Formula & Space group & Theory & Result \\
\hline
orthorhombic Ga$_3$PdCa & No. 63 & r²SCAN & plasma frequency 4.16 eV; Fermi-surface rms average of v$_F$ 7.06 ×10⁵ m/s; figure of merit ρ$_{0λ}$ 21.3 ×10⁻¹⁶ Ω m²; lowest free-carrier plasma energy 3.86 eV; highest plasma frequency ω$_p$ in any direction 4.47 eV; product of bulk resistivity and mean free path (ρ$_{0λ}$) along the optimal axis 19.5 ×10⁻¹⁶ Ω m² \\
Sr2IrPt3Ge4 & P-4m2 & r²SCAN & plasma frequency 4.21 eV; Fermi-surface rms average of v$_F$ 5.85 ×10⁵ m/s; figure of merit ρ$_{0λ}$ 17.1 ×10⁻¹⁶ Ω m²; lowest free-carrier plasma energy 1.60 eV; highest plasma frequency ω$_p$ in any direction 5.03 eV; product of bulk resistivity and mean free path (ρ$_{0λ}$) along the optimal axis 11.9 ×10⁻¹⁶ Ω m² \\
orthorhombic CoY$_3$Si$_2$ & No. 62 & r²SCAN & Y 4d projected DOS at the Fermi level (states/eV per Y atom) 0.45; Co 3d projected DOS at the Fermi level (states/eV per Co atom) 0.93; Si 3p projected DOS at the Fermi level (states/eV per Si atom) 0.23 \\
rhombohedral NdCeN$_2$ & No. 166 & r²SCAN & wavelength of the reflectance dip 520 nm; R at the reflectance dip 22 % \\
triclinic C$_{14}$H$_{17}$ClN$_2$O$_3$ & No. 2 & r2SCAN+rVV10 & m$_e$* 4.60 m_0 \\
monoclinic Pt$_2$OsLa$_6$Cl$_3$ & No. 12 & r2SCAN+rVV10 & number of electrons in occupied 5d states per La atom 2.0; centre of gravity of the occupied La 5d states with respect to the Fermi energy -2.50 eV; number of electrons in occupied 4f states per La atom 0.2; centre of gravity of the occupied La 4f states with respect to the Fermi energy -2.59 eV; number of electrons in occupied 5d states per Os atom 7.0; centre of gravity of the occupied Os 5d states with respect to the Fermi energy -2.33 eV \\
monoclinic Ni$_2$Co$_5$ & No. 12 & r²SCAN & saturation magnetisation μ_0M_s 1.65 T; spin polarisation P(E$_F$) -67 % \\
monoclinic WFrF$_6$ & No. 15 & r2SCAN+U & magnetic moment 0.12 μB/atom \\
tetragonal CoLaP$_2$ & No. 129 & r²SCAN & formation energy per atom -1.03 eV/atom \\
orthorhombic MgLaON & No. 29 & r²SCAN & hole effective mass along the c axis 0.38 m_0; hole effective mass along the a axis 3.2 m_0; m$_h$* along b 7.6 m_0 \\
tetragonal Sn$_4$Mg$_3$ScBa$_2$ & No. 115 & r²SCAN & ε$_2$^inter(0.5 eV) 16; ε$_2$^inter(0.75 eV) 7.6; ε$_2$^inter(1 eV) 6.2; ε$_2$^inter(1.25 eV) 8.6; ε$_2$^inter(1.5 eV) 14; ε$_2$^inter(2 eV) 18 \\
rhombohedral TaHgS$_2$ & No. 166 & r2SCAN+rVV10 & Fermi-level DOS including spin-orbit effects 0.42 per eV per atom \\